DFT results

With r2SCAN+rVV10, we obtain for tetragonal Cs<sub>2</sub>Yb<sub>2</sub>SbP (#99) a Drude plasma energy ħΩ_p of 0.40 eV, an RMS Fermi velocity of 1.48 ×10⁵ m/s, a resistivity–mean free path product (ρλ) of 820 ×10⁻¹⁶ Ω m², a plasma frequency along the direction where it is lowest of 0.30 eV, a maximum Drude plasma frequency of 0.45 eV and a ρλ along the most favorable axis of 678 ×10⁻¹⁶ Ω m².

Calculations on hexagonal VWCo<sub>6</sub> (#187) with r2SCAN yield a bulk modulus B<sub>0</sub> of 258 GPa.

Calculations on La5GaTe8 (I-4) with r2SCAN+rVV10 yield an electron band mass of 0.66 m_e.

Calculations on monoclinic K<sub>2</sub>S<sub>2</sub>O<sub>7</sub> (#15) with r2SCAN yield a stiffness matrix element C<sub>46</sub> of -4.7 GPa.

With r2SCAN+rVV10 shifted to the HSE06 gap, we obtain for C24H40N2O4 (P-1) a RI at 589 nm (vibration direction 40° from b) of 1.56, an index of refraction at 589 nm along a principal axis tilted 29° from a of 1.70 and a refractive index n for 589 nm light polarised at 34° to the c axis of 1.72.

Calculations on BaZrTe3 (Pnma) with r2SCAN shifted to the HSE06 gap + SOC yield a calculated offset of the absorption onset above the band gap of 0.05 eV, an absorption threshold for vertical transitions at α = 10 μm⁻¹ of 1.49 eV, an absorption coefficient at 589 nm from direct transitions of 30 per μm and a theoretical maximum power conversion efficiency of a 0.5 μm thick solar cell from direct absorption of 2.2 %.

With r2SCAN+rVV10, we obtain for monoclinic PtTe<sub>2</sub>Se<sub>2</sub> (#12) a L* (CIELAB colour) of 74, a CIELAB a* of 1, a b* coordinate in CIELAB colour space of 5 and a C* of 5.

Calculations on monoclinic Na<sub>2</sub>BaFeV<sub>2</sub>O<sub>8</sub> (#12) with r2SCAN+U yield a m<sub>h</sub>* (∥ a) of 2.0 m_e, a m*<sub>h</sub>,b of 4.3 m_e and a hole effective mass along c of 7.8 m_e.